RhSi in P2_1/c by DFT-r2SCAN => Δa/a (%) per 1% ΔV/V 0.19, relative change in lattice constant b (%) for a volume expansion of 1% 0.08, percentage change in lattice constant c for a volume change of 1% 0.49
KNiPS4 in P4_2/mnm by r²SCAN+rVV10 => Δa/a (%) per 1% ΔV/V 0.17, percentage change in lattice constant c for a volume change of 1% 0.65
Ca2ZrTiGe2O10 in P-1 by DFT-r2SCAN => Δa/a (%) per 1% ΔV/V 0.42, relative change in lattice constant b (%) for a volume expansion of 1% 0.19, percentage change in lattice constant c for a volume change of 1% 0.37
Ta2GaC MAX phase in P6_3/mmc by DFT-r2SCAN => Δa/a (%) per 1% ΔV/V 0.35, percentage change in lattice constant c for a volume change of 1% 0.31